Calculations on the reaction aniline → NHPh* + H* (by N-H scission) on disordered RuO2 layer on Ru(0001), with 3.8 OH per nm² (a model of ruthenium's native oxide) (1.57 nm² cell) with optB88-vdW//r2SCAN+rVV10 (remark: r2SCAN+rVV10 missed its lab check on barriers; its electronic state is in doubt; one patch of a glass that a learned potential made) yield an activation barrier (from the adsorbed state) of 1.22 eV and a transition-state energy (relative to the separated reactants) of -0.56 eV. Calculations on the isolated neutral Zr–Cd diatomic system (lowest-lying state found, central collision (b = 0), energy in the centre-of-mass frame) with scalar-relativistic ωB97M-V (remark: not checked against measurements) yield a distance of closest approach (at 1000 eV) of 0.691 Å and a distance of closest approach (at 3000 eV) of 0.4876 Å. Calculations on lanthanum at the copper position in dicopper oxide in #224 with DD-RSH-CAM (remark: this charge state isn't settled) yield a distance from the La atom to its nearest neighbour, O (charge +2) of 2.26 Å, a displacement of the La atom from the lattice site (charge +2) of 0.99 Å, a distance from the La atom to its nearest neighbour, O (charge +1) of 2.26 Å and a displacement of the La atom from the lattice site (charge +1) of 0.87 Å. With PBEsol ΔSCF on r2SCAN+rVV10 geometries, we obtain for an O atom (bonded to C and Si, and to Al of the surface; O-C 1.45 Å, O-Si 1.74 Å, O-surface Al 2.07 Å) of intact adsorbed Si(OEt)4 on clean NiAl(110) (adsorbed at an areal density of 1.08/nm²) (remark: not checked against measurements; partly dissociated, with a bond stretched by over 18%) a core-level O 1s binding-energy shift (relative to O bonded to C and Si in gaseous Si(OEt)4, after adding the adsorbate-free surface's work function) of -0.24 eV. With PBEsol on r2SCAN+rVV10 geometries, we obtain for Ga-substituted rutile TiO2 (8-f.u. supercell, 2 Ga_Ti, 1 oxygen vacancy) (most energetically favorable configuration examined, (101) film epitaxially constrained to the SnO2 lattice, symmetry P1, ideal rutile parent-cell axes) (remark: not checked against measurements; for one orientation of the dopants) a mean Born effective charge of Ga along a of 3.15 e, a mean Born effective charge of Ga along b of 3.23 e, a mean Born effective charge of Ga along c of 3.98 e, a mean Born effective charge of Ti along a of 5.09 e, a mean Born effective charge of Ti along b of 5.37 e and a mean Born effective charge of Ti along c of 6.37 e. Calculations on the reaction [C4H9O3P]H* + MoO2Cl2 → [C4H9O3P]MoO2Cl* + HCl at a full inhibitor layer of butylphosphonic acid (bound by BuPO3H2 + OH* → PC4H10O3* + H2O; 3.4 per nm²), less one molecule per cell, on amorphous SiO2 film surface with an areal OH density of 4.1/nm² (at a gas pressure of 10 Pa, in a 1.45 nm² simulation cell) with transition-state theory on r2SCAN+rVV10 (remark: not checked against measurements; a chelated product may be lower; one patch of a glass that a learned potential made; the slab has a lower form; with estimated vibrations) yield a log10 of the net rate per site in s⁻¹, ignoring competing reactions (250 °C) of 4.0, a log10 of the net rate per site in s⁻¹, ignoring competing reactions (400 °C) of 3.5 and a log10 of the net rate per site in s⁻¹, ignoring competing reactions (550 °C) of 3.1. Calculations on the reaction SiH3CH3(g) → SiH3* + CH3* (dissociative adsorption) at neighbouring atoms of two dimers in one row (bare Si and bare Si) on 2×1-reconstructed Si(001), otherwise H-terminated (in-plane supercell area 2.36 nm²) with r2SCAN+rVV10 (remark: this method missed its lab check on barriers) yield an activation barrier (from the adsorbed state) of 1.00 eV, a transition-state energy (relative to the separated reactants) of 0.70 eV, a reverse barrier of 3.20 eV and an overall barrier (largest rise from any state to a later one) of 1.00 eV. Calculations on a lithium interstitial defect in B-tantalum(V) oxide with hybrid DFT (HSE06) yield a distance from the Li atom to its nearest neighbour, O (charge +1) of 1.94 Å and a distance from the Li atom to its nearest neighbour, O (charge 0) of 1.93 Å.